Calculated properties

1. formation of neutral [Ag(C2H8N2)(OH)] plus H2O and H⁺ from the [Ag(C2H8N2)(H2O)2]⁺ cation in water, ligand, in any protonation state: ethylenediamine: LC-ωPBE-D3(BJ)/SMD//B3LYP-D4 with no outer waters and a literature proton hydration energy (remark: the same calculation in ωB97M-V/SMD missed its lab check; the method's mean absolute error on like measurements is 4.1 log units) pKa (25 °C) 13.7
2. loss of H⁺ from [La(C3H3O4)(H2O)8]²⁺ to form [La(C3H2O4)(H2O)8]⁺ in aqueous solution, ligand, in any protonation state: malonate: r2SCAN-D4/SMD//B3LYP-D4 with no outer waters and a literature proton hydration energy (remark: the same calculation in ωB97M-V/SMD missed its lab check; the method's mean absolute error on like measurements is 4.0 log units) pKa (25 °C) 3.2
3. reaction [Ru(C2H4NO2)(H2O)4]⁺(aq) ⇌ [Ru(C2H4NO2)(OH)(H2O)3](aq) + H⁺(aq), ligand, in any protonation state: glycinate: ωB97M-V/C-PCM//B3LYP-D4 with no outer waters and a literature proton hydration energy (remark: the same calculation in ωB97M-V/SMD missed its lab check) pKa (25 °C) 11.4
4. the aqueous equilibrium [Ta(C6H4O2)2(OH)(H2O)2] ⇌ [Ta(C6H4O2)2(OH)2]⁻ + H2O + H⁺, ligand, in any protonation state: catecholate: r2SCAN-D4/SMD//B3LYP-D4 with 12 explicit outer waters (remark: the same calculation in ωB97M-V/SMD missed its lab check; the method's mean absolute error on like measurements is 2.6 log units) pKa (25 °C) -0.3
5. loss of H⁺ from [Hf(C3H2O4)(H2O)6]²⁺ to form [Hf(C3H2O4)(OH)(H2O)5]⁺ in aqueous solution, ligand, in any protonation state: malonate: PBE0-D3(BJ)/SMD//B3LYP-D4 with no outer waters and a literature proton hydration energy (remark: the same calculation in ωB97M-V/SMD missed its lab check; the method's mean absolute error on like measurements is 4.1 log units) pKa (25 °C) 0.9
6. reaction [Cu(NO3)(H2O)5]⁺(aq) ⇌ [Cu(NO3)(OH)(H2O)4](aq) + H⁺(aq), ligand, in any protonation state: nitrate: LC-ωPBE-D3(BJ)/SMD//B3LYP-D4 with no outer waters and a literature proton hydration energy (remark: the same calculation in ωB97M-V/SMD missed its lab check; the method's mean absolute error on like measurements is 4.1 log units) pKa (25 °C) 7.7
7. reaction [Cd(SO4)(H2O)5](aq) ⇌ [Cd(SO4)(OH)(H2O)3]⁻(aq) + H2O + H⁺(aq), ligand, in any protonation state: sulfate: DLPNO-CCSD(T)/CBS//B3LYP-D4 plus ωB97M-V/SMD solvation with no outer waters and a literature proton hydration energy (remark: the same calculation in ωB97M-V/SMD missed its lab check; the method's mean absolute error on like measurements is 4.4 log units) pKa (25 °C) 11.5
8. formation of neutral [La(C3H2O4)(OH)(H2O)6] plus H2O and H⁺ from the [La(C3H2O4)(H2O)8]⁺ cation in water, ligand, in any protonation state: malonate: PBE0-D3(BJ)/SMD//B3LYP-D4 with 12 explicit outer waters (remark: the same calculation in ωB97M-V/SMD missed its lab check; the method's mean absolute error on like measurements is 2.2 log units) pKa (25 °C) 9.6